{"compound": "GaAlO3", "space_group": "R32", "system": "neutral Al vacancy, 40-atom cell, from the pure elements", "method": "DFT-PBEsol", "formation energy E_f [eV]": 12.2}
{"compound": "ScZnAlO4", "space_group": "R3m", "system": "Mg substituting for Sc, 1 in 4", "method": "DFT (LDA)", "theoretical widest DOS gap near the Fermi level EF [eV]": 3.467, "theoretical energy separation between the highest filled and lowest empty states [eV]": 0.000}
{"compound": "Cd₃Hg₂Te₅", "space_group": "No. 119", "method": "DFT-PBEsol", "theoretical band gap [eV]": 0.0}
{"compound": "NbTi₃Si₃Ge", "space_group": "No. 6", "method": "DFT-r2SCAN", "electronic density of states near the Fermi level (within about 0.4 eV) [states/eV per atom]": 0.522}